Calculated properties

When Ca_Si in 4H-silicon carbide (Wyckoff 2a site, 4-fold coordinated by C, mean neighbour distance 1.88 Å) is calculated with hybrid DFT (HSE06), the distance from the Ca atom to its nearest neighbour, C (charge -2) is 2.23 Å and the displacement of the Ca atom from the lattice site (charge -2) is 0.08 Å. We ran harmonic transition-state theory on rev-vdW-DF2 on SiF(CH3)3* dissociation to Si(CH3)3* + F* at the (110) surface of tungsten (remark: this method missed its lab check on barriers) and found that its log10 of the forward rate constant in s⁻¹ (200 °C) is 4.9, its log10 of the forward rate constant in s⁻¹ (300 °C) is 6.0, its log10 of the forward rate constant in s⁻¹ (400 °C) is 6.8, its log10 of the backward rate constant in s⁻¹ (300 °C, per site at unit coverages) is 2.8 and its log10 of the reaction probability per collision from the gas (300 °C) is -5.6. We ran r2SCAN+rVV10 on a C atom (in C6H15O3Si; bonded to 3 H and C; one of 3 alike) of the adsorbed product of the step O-H* + Si(OEt)4 → O-Si(OEt)3* + EtOH on α-cristobalite SiO2(101) with 4.9 single silanols per nm² (coverage 0.61 per nm²) (remark: the product may have lower forms) and found that its bond length C-H is 1.09 Å, its bond length C-C is 1.51 Å and its height above the adsorbate-free surface's top heavy atom is 1.4 Å. When a Cl atom (bonded to Al) of intact adsorbed AlCl3 on bare cubic TaN(100), distorted (coverage 0.65 per nm²) is calculated with RPBE ΔSCF on r2SCAN+rVV10 geometries (remark: its lab check passed, but had no case like this; the thin slab distorts; the surface is metastable, as it has a lower form; the slab is probably too thin, so it may be 0.4 eV off), the core-level Cl 2p3/2 binding energy (from the Fermi level, calibrated to one measured line) is 200.30 eV. When Si-doped monoclinic HfO2 (P21/c) with 6.25% of cation sites substituted (-1% biaxial strain relative to the polar phase's (111) plane, lowest-energy orientation for this phase, one Hf30Si2O64 SQS cell) is calculated with DFT-PBEsol (remark: not checked against measurements; the monoclinic phase is strongly distorted), the shortest edge of the pseudocubic cell is 5.005 Å, the middle edge of the pseudocubic cell is 5.138 Å and the longest edge of the pseudocubic cell is 5.364 Å. When outward diffusion of N at the Ta(110) surface (1.6 N atoms/nm², from its most stable site up to 2.15 Å deep to that on the surface) is calculated with rev-vdW-DF2 + harmonic transition-state theory, the log10 of the rate constant in s⁻¹ (200 °C) is 4.5, the log10 of the rate constant in s⁻¹ (300 °C) is 6.0 and the log10 of the rate constant in s⁻¹ (400 °C) is 7.0. When a 5-layer stack of GaSe in AbbA CaaC AbbA CaaC AbbA stacking (stacking order: bottom → top, anions: uppercase) is calculated with r2SCAN+rVV10, the lattice constant (fixed at the lone layer's) is 3.751 Å. We ran HSE06 band edges on the r2SCAN+rVV10 line-up on a shorted capacitor of tetragonal (P4mm) PbTiO3 (001) between V(001) electrodes (16 cation planes thick, ending in TiO2 below and PbO above, bcc V strained to fit the film, abrupt single-domain model, polarized away from the top interface) (remark: this method missed its lab check; the electrode is strained by up to 7.9%; sensitive to the k-mesh; carriers spilled into the film in r2SCAN+rVV10, so barriers and fields reflect a pinned band edge, not the interface) and found that its electron barrier (interface that the polarization points away from) is 0.47 eV, its electron barrier (interface that the polarization points toward) is 0.20 eV, its hole barrier (interface that the polarization points away from) is 2.44 eV and its hole barrier (interface that the polarization points toward) is 2.71 eV. We ran HSE06 (relaxed in HSE06) + transition-state theory with r2SCAN prefactors on interstitial hydrogen in amorphous InGaZnO4 (168-atom supercell, sample 1) (remark: a learned potential made the glass; the activation energy is too high, to judge by measurements; the highest saddle's energy is only estimated) and found that its log10 of the defect's diffusivity in cm²/s (charge +1, at 100 °C) is -18.3, its log10 of the defect's diffusivity in cm²/s (charge +1, at 200 °C) is -14.5, its log10 of the defect's diffusivity in cm²/s (charge +1, at 300 °C) is -12.0 and its log10 of the defect's diffusivity in cm²/s (charge +1, at 400 °C) is -10.2. We ran transition-state theory with Eckart tunneling on ωB97M-V//ωB97X-D3(BJ) on the reaction RhCl(CO)2(g) + Si2H6(g) → Rh(SiH3)(CO)2(g) + SiH3Cl(g) (remark: not checked against measurements; in ωB97M-V at 300 °C it's limited by collisions, so only an upper bound; overstated, as the saddle lies below the reactants) and found that its log10 of the rate constant in cm³ molecule⁻¹ s⁻¹ (100 °C, high-pressure limit) is -9.5, its log10 of the rate constant in cm³ molecule⁻¹ s⁻¹ (200 °C, high-pressure limit) is -9.4, its log10 of the rate constant in cm³ molecule⁻¹ s⁻¹ (300 °C, high-pressure limit) is -9.4 and its log10 of the rate constant in cm³ molecule⁻¹ s⁻¹ (400 °C, high-pressure limit) is -9.4. When gaseous Cr(OH)2 (name: dihydroxochromium) is calculated with ωB97X-D3(BJ), the Cr-O distance (center to ligand) is 1.811 Å and the O-Cr-O angle is 147 degrees. We ran r2SCAN with HSE06 band edges on Zr on B's site in BN (F-43m) (with the pure elements as reservoirs) (remark: not converged with the cell's size; not checked against measurements) and found that its formation energy with Fermi level in mid gap is 8.60 eV and its most stable charge with Fermi level in mid gap is 1 e. We ran RPBE on the Sb solute–vacancy exchange jump into a neighboring Ru site of ruthenium (No. 194) (jump vector (1, 1, 0) in fractional coordinates, jump length 2.7 Å) (remark: not checked against measurements) and found that its energy barrier is 0.81 eV. We ran r2SCAN+rVV10 on Al adsorbed on free-standing single-layer GaS (remark: not checked against measurements) and found that its formation energy when neutral (from fcc Al) is 2.93 eV. We ran r2SCAN-D4//ωB97X-D3(BJ) on the gas-phase dissociative electron attachment e⁻ + AlMeCl2 → AlCl2⁻ + CH3 (remark: not checked against measurements) and found that its thermochemical threshold energy at 0 K is 1.20 eV. We ran hybrid DFT (HSE06) on Ga_Si in zinc-blende GeSi (No. 216) and found that its distance from the Ga atom to its nearest neighbour, Ge (charge 0) is 2.41 Å and its displacement of the Ga atom from the lattice site (charge 0) is 0.01 Å.